1. La7Rh4Pt intermetallic (Cm, monoclinic): DFT (r2SCAN) DOS(E_F) (with SOC) 0.67 per eV per atom, E_coh (SOC) 5.19 eV/atom
2. Ca2Pt2In3Ga intermetallic (Cm, monoclinic): DFT (r2SCAN) DOS(E_F) (with SOC) 0.39 per eV per atom
3. HfGaAl intermetallic (Cmmm, orthorhombic): DFT (r2SCAN) DOS(E_F) (with SOC) 0.27 per eV per atom
4. BaSrAuGa intermetallic (Amm2, orthorhombic): DFT (r2SCAN) DOS(E_F) (with SOC) 0.78 per eV per atom
5. Mg4NiPt3 intermetallic (I4/mmm, tetragonal): DFT (r2SCAN) DOS(E_F) (with SOC) 0.37 per eV per atom, E_coh (SOC) 4.03 eV/atom
6. SrMgSn6 intermetallic (Amm2, orthorhombic): DFT (r2SCAN) DOS(E_F) (with SOC) 0.42 per eV per atom
7. La2Pt4CuP3 (lanthanum platinum copper phosphide) (P-4m2, tetragonal): DFT (r2SCAN) DOS(E_F) (with SOC) 0.41 per eV per atom, E_coh (SOC) 5.26 eV/atom
8. Y2IrPtIn4 intermetallic (Amm2, orthorhombic): DFT (r2SCAN) DOS(E_F) (with SOC) 0.49 per eV per atom